A substitutional Zr impurity at the vanadium site in Sc₂VNi₉ (space group P4/mmm) (1 in every 4 substituted) was studied in DFT (r2SCAN), where its substitutional energy equals -0.46 eV.

Within MACE-MPA-0 (machine-learned potential), a substitutional Br impurity at the Te site (site 2 of 5) in Pb₅Cd₂Se₂Te₅ (space group Cm) (1 in every 15 substituted) is found to have a substitutional energy of -1.01 eV.

Ge substituting for Ga (5-fold site) in LaZnGa3 (space group I4mm) (1 in 15) was studied in DFT (PBEsol), where its substitutional energy equals 0.28 eV.

A substitutional Cr impurity at the Fe site (next to 8 Fe) in Fe₃Al (triiron aluminide) (space group Fm3̄m) (1 in every 24 substituted) was studied in BEEF-vdW (remark: doubtful: it includes the strain energy of another functional's geometry), where its substitutional energy equals 0.54 eV.

Within PET-OMat-S+D3(BJ) (machine-learned potential), a substitutional Al impurity at the Ga site (next to 1 Ga and 3 S) in InGa₃Se₃S (space group R3m) (1 in every 12 substituted) is found to have a substitutional energy of -0.45 eV.

F substituting for O (site 1 of 4) in CdZn3O4 (space group P21) (1 in 16) was studied in MS-PBEl (remark: doubtful: it includes the strain energy of another functional's geometry), where its substitutional energy equals -0.35 eV.

A substitutional Sn impurity at the Ga site (site 1 of 3) in InGa₅P₄As₂ (space group C222) (1 in every 10 substituted) was studied in DFT (r2SCAN) (remark: doubtful), where its substitutional energy equals 1.77 eV.

A substitutional vanadium impurity at the Mo site (site 2 of 4) in TiMo₇ (space group P4/mmm) (1 in every 28 substituted) was studied in DFT (PBEsol), where its substitutional energy equals -0.08 eV.

Within PET-OMat-S (machine-learned potential), a substitutional Rh impurity at the Al site in tetragonal Pt₃Al (space group P4/mbm) (1 in every 8 substituted) is found to have a substitutional energy of 3.41 eV.

A substitutional Cd impurity at the Sn site in Zr₅Sn₃P (space group P6₃/mcm) (1 in every 12 substituted) was studied in DFT (LDA) (remark: doubtful: it includes the strain energy of another functional's geometry), where its substitutional energy equals 1.55 eV.

Cu substituting for Ag in BeAg2SnTe4 (space group I-42m) (1 in 8) was studied in DFT (LDA) (remark: doubtful: it includes the strain energy of another functional's geometry), where its substitutional energy equals -0.17 eV.

A substitutional Cl impurity at the Se site in GeSe₂ (germanium diselenide) (space group C2/m) (1 in every 24 substituted) was studied in PET-OMat-S+D3(BJ) (machine-learned potential), where its substitutional energy equals -0.48 eV.

A substitutional Zr impurity at the Hf site in HfPd₃ (space group Pm3̄m) (1 in every 8 substituted) was studied in DFT (LDA) (remark: doubtful: it includes the strain energy of another functional's geometry), where its substitutional energy equals 0.26 eV.

A substitutional As impurity at the P site in NaAlPO₄F (space group C2/c) (1 in every 4 substituted) was studied in DFT (LDA) (remark: doubtful: it includes the strain energy of another functional's geometry), where its substitutional energy equals 4.14 eV.

Within r²SCAN+rVV10, a substitutional Sr impurity at the Mg site in anti-bixbyite magnesium nitride (1 in every 24 substituted) is found to have a substitutional energy of 1.73 eV.

A substitutional Cl impurity at the Te site (6-fold site) in Nb₃Te₄ (space group P6₃/m) (1 in every 16 substituted) was studied in DFT (r2SCAN) (remark: doubtful), where its substitutional energy equals -0.36 eV.

Hf substituting for Zr in Zr (space group Fm-3m) (1 in 27) was studied in r²SCAN+SOC, where its substitutional energy equals 0.09 eV.

Within r²SCAN+D3(BJ)-ATM+SOC, a substitutional Te impurity at the At site in Ca₂AgO₆At (space group R3) (1 in every 4 substituted) (remark: doubtful: it includes the strain energy of another functional's geometry) is found to have a substitutional energy of -4.09 eV.

A substitutional I impurity at the S site (site 1 of 2) in 4Hb-tantalum(IV) sulfide (space group P6₃/mmc) (1 in every 24 substituted) was studied in PET-OMat-S (machine-learned potential) (remark: doubtful: it includes the strain energy of another functional's geometry), where its substitutional energy equals 0.95 eV.

Within DFT (PBEsol), a substitutional Ni impurity at the Al site (11-fold site) in delta-Pd₂Al₃ (1 in every 27 substituted) (remark: doubtful) is found to have a substitutional energy of 1.58 eV.

Within DFT (r2SCAN), a substitutional Hg impurity at the Ga site (next to 2 Ca, 8 Ga and 2 Ir) in CaIrGa₄ (space group Pmma) (1 in every 16 substituted) is found to have a substitutional energy of 0.59 eV.

Ca substituting for Hf (13-fold site) in Hf5Te4 (space group I4/m) (1 in 15) was studied in DFT (PBEsol), where its substitutional energy equals 0.21 eV.

Within DFT (r2SCAN), a substitutional Pb impurity at the Si site (4-fold site) in La₂Au₄GaSi₃ (space group P4̄m2) (1 in every 12 substituted) is found to have a substitutional energy of 0.52 eV.

A substitutional Zn impurity at the Li site (site 2 of 2) in Li₂CaHfF₈ (space group I4̄) (1 in every 4 substituted) was studied in DFT (r2SCAN), where its substitutional energy equals 5.14 eV.